reaction Mo(CH2CHCH2)Cp(CO)2* → Mo(CH2CHCH2)(CO)2* + (Cp)* on Mo(321)
functional: harmonic transition-state theory on RPBE//rev-vdW-DF2
remark: the barrier may be far too high, as the path may not begin at the reactant's lowest pose
log10 of the forward rate constant in s⁻¹ (200 °C): 9.4
log10 of the forward rate constant in s⁻¹ (300 °C): 10.3
log10 of the forward rate constant in s⁻¹ (400 °C): 11.0
log10 of the backward rate constant in s⁻¹ (300 °C, per site at unit coverages): -8.4
log10 of the reaction probability per collision from the gas (300 °C): 0.0

NH2* → NH* + H* on Ru(0001)
functional: harmonic transition-state theory on optB88-vdW//rev-vdW-DF2
remark: the same calculation in rev-vdW-DF2 missed its lab check on barriers
log10 of the forward rate constant in s⁻¹ (200 °C): 6.5
log10 of the forward rate constant in s⁻¹ (300 °C): 7.7
log10 of the forward rate constant in s⁻¹ (400 °C): 8.5
log10 of the backward rate constant in s⁻¹ (300 °C, per site at unit coverages): 1.4

the reaction Rh(acac)(CO)2* + O* → Rh(acac)(CO)* + CO2* on Rh(111), acac: acetylacetonate
functional: harmonic transition-state theory on optB88-vdW//rev-vdW-DF2
remark: the same calculation in rev-vdW-DF2 missed its lab check on barriers; the saddle is only one stage's, and another may be higher; DFT didn't follow the whole path
log10 of the forward rate constant in s⁻¹ (200 °C, per site at unit coverages): 0.0
log10 of the forward rate constant in s⁻¹ (300 °C, per site at unit coverages): 2.2
log10 of the forward rate constant in s⁻¹ (400 °C, per site at unit coverages): 3.9
log10 of the backward rate constant in s⁻¹ (300 °C, per site at unit coverages): 6.9

decomposition of surface-bound SiH4 to surface-bound SiH3 and H on Ir(111) with 7.8 coadsorbed Si atoms per nm², 1.03 nm² cell
functional: harmonic transition-state theory on RPBE//rev-vdW-DF2
remark: the reactant is unbound in this method, so this means little
log10 of the forward rate constant in s⁻¹ (200 °C): 8.1
log10 of the forward rate constant in s⁻¹ (300 °C): 8.7
log10 of the forward rate constant in s⁻¹ (400 °C): 9.1